| formula | system | functional | remark | ETS relative to neutral DB + H2(g) [eV] | final-state energy, EFS, with the bare neutral dangling bond and H2 in the gas phase as the energy zero [eV] | asymptotic reaction energy (separated reactants to separated products) [eV] |
|---|---|---|---|---|---|---|
| carbon dangling bond back-bonded to three silicon atoms near the interface of SiO2 on the polar basal faces of 4H-SiC (model #2) | 0.8 Å into the 4H-SiC from interface 2, the C face, (000-1), of 4H-SiC against SiO2, total charge 0, reaction: C• + H2 → C-H + H | HSE06 | one path at one site in one model; this method missed its lab check | 0.99 | 0.72 | 0.15 |